Simulation summary

formula; case; functional; remark; result
gas-phase ligand-exchange reaction GaF3 + Si2H6 → GaHF2 + SiH3SiH2F; -; CCSD(T)//ωB97X-D3(BJ); not checked against measurements; reaction enthalpy at 298 K -62.1 kJ/mol
gas-phase protolysis NiCp2 + HCl → NiCpCl + CpH; -; PW6B95-D3(BJ)//ωB97X-D3(BJ); the same calculation in ωB97M-V missed its lab check on transition metals' reaction enthalpies; reaction enthalpy at 298 K 11.9 kJ/mol
the gas-phase reaction WOCl2 → WOCl + Cl; -; ωB97M(2)//PBE0-D3(BJ); a ground state's spin is unsure; reaction enthalpy at 298 K 449.3 kJ/mol
gas-phase reaction SeH(SMe) → Se + MeSH; -; PBE0-D3(BJ); not checked against measurements; "reaction enthalpy at 298 K 194.9 kJ/mol; reaction entropy at 298 K and 1 bar 116 J/(mol K)"
the gas-phase reaction Ru(cyclo[CHCHCHCHN])(EtCp) + Si(OH)(OSiH3)3 → Ru(EtCp)(OH) + Si(OSiH3)3(cyclo[NCHCHCHCH]); "second reactant: a molecular model of a lone silanol; surface modeled: silica"; PW6B95-D3(BJ)//ωB97X-D3(BJ); not checked against measurements; reaction enthalpy at 298 K 220.4 kJ/mol
the gas-phase reaction MoCl6 + NH3 → MoCl5(NH2) + HCl; -; ωB97M(2)//PBE0-D3(BJ); not checked against measurements; reaction enthalpy at 298 K -13.0 kJ/mol
gas-phase reaction TeH(vinyl) → Te + C2H4; -; CCSD(T)//PBE0-D3(BJ); "not checked against measurements; spin-orbit coupling is treated only roughly"; reaction enthalpy at 298 K 69.3 kJ/mol
gas-phase reaction GeCl3(NEt2) → GeHCl3 + EtN=CHMe; -; PBE0-D3(BJ); not checked against measurements; "reaction enthalpy at 298 K 103.1 kJ/mol; reaction entropy at 298 K and 1 bar 178 J/(mol K)"
the gas-phase reaction Mo(NMe2)6 → MoH(NMe2)5 + MeN=CH2; -; ωB97M(2)//PBE0-D3(BJ); not checked against measurements; reaction enthalpy at 298 K 182.8 kJ/mol
gas-phase reaction SiH3(NEt2) + H2O → SiH2(NEt2)(OH) + H2; -; PBE0-D3(BJ); -; "reaction enthalpy at 298 K -90.1 kJ/mol; reaction entropy at 298 K and 1 bar -34 J/(mol K)"
the gas-phase reaction SnI4 + HF → SnFI3 + HI; -; PBE0-D3(BJ); not checked against measurements; "reaction enthalpy at 298 K 63.2 kJ/mol; reaction entropy at 298 K and 1 bar 23 J/(mol K)"
bimolecular gas-phase exchange reaction SiH3N(CH3)2 + Al(C2H5)3 → SiH2(CH2CH3)(N(CH3)2) + AlH(C2H5)2; -; r2SCAN-D4//ωB97X-D3(BJ); not checked against measurements; reaction enthalpy at 298 K -9.9 kJ/mol